Ni<sub>3</sub>Cu<sub>2</sub>Ga (Cmmm) by r²SCAN → shear modulus 65 GPa, elastic modulus 176 GPa
VFeCoGa (F-43m) by r²SCAN → bulk modulus 183 GPa
Hg<sub>2</sub>CdZnS<sub>4</sub> (I-42m) by GW (G₀W₀@r2SCAN) → calculated energy gap 1.5 eV
Ti<sub>6</sub>AuGa<sub>5</sub>(112) (Immm) by r²SCAN → surface energy σ 1.8 J/m^2
ZrSiPo (P4/nmm) by r2SCAN+rVV10 → ΔH<sub>f</sub> -0.7 eV per atom
O'3-NaMnO<sub>2</sub> by r2SCAN+U+rVV10 → ΔH<sub>f</sub> -2.0 eV per atom
MgFePt<sub>6</sub>(112) (P4/mmm) by r²SCAN → workfunction 5.1 eV
MgCr<sub>2</sub>S<sub>4</sub> (Fd-3m) by the RPA on formation and cohesion (on r2SCAN's orbitals) → RPA cohesive energy 3.97 eV per atom, RPA energy of formation ΔE<sub>f</sub> -1.18 eV per atom
monoclinic In<sub>2</sub>Ge<sub>2</sub>O<sub>7</sub> by HSE06 → magnetic moment 0.0 μB/atom
SrCa<sub>2</sub>Sb<sub>2</sub> (P-3m1) by the RPA on formation and cohesion (on r2SCAN's orbitals) → RPA cohesive energy 3.20 eV per atom, RPA energy of formation ΔE<sub>f</sub> -1.18 eV per atom
BaCuSn2 (Cmcm) by r²SCAN → ΔH<sub>f</sub> -0.5 eV per atom
KInTe2 (I4/mcm), (110) surface by r2SCAN+rVV10 → surface energy σ 0.3 J/m^2